formula, symmetry, theory, remark, alloy formation enthalpy from the P4/mmm parent compounds CrRh and CrIr [meV/atom]
Cr4Ir3Rh, #139, LAK, doubtful: it includes the strain energy of another functional's geometry, -7.560